WC gives a sheet of CrCl3 an electron affinity of 4.96 eV.

PBEsol predicts that an In₂AlP₂As(010) slab (Cm) (film 4.1 angstroms in thickness) has an electron affinity of 3.70 eV.

PBEsol gives the point defect Sb_Pb in a sheet of PbBr₂ (Sb doping level: 25%) an electron affinity of 4.90 eV.

PBE+D3(BJ) predicts that an In₅P₂AsSb₂(010) slab (Cm) (film 4.4 angstroms in thickness) has an electron affinity of 3.35 eV.